According to HSE06, the C(O)–Ga(In) pair in c-In2O3 (charge +3, spin 1/2, on the In site with 6 O at a mean 2.19 Å, about C1 symmetry, nucleus: In with 5 O at 2.09 to 2.31 Å, 3.4 Å from the atom with the most spin) (remark: probably depends on the cell's size) has a quadrupolar coupling constant CQ of ¹¹⁵In of 224 MHz, a quadrupolar asymmetry parameter ηQ of 0.88, an atomic spin population (Voronoi partitioning) of 0.011 electrons, an integrated s spin density inside the atomic PAW sphere of 0.008 electrons and a net p-electron spin within the atom's projector augmented-wave sphere of 0.001 electrons.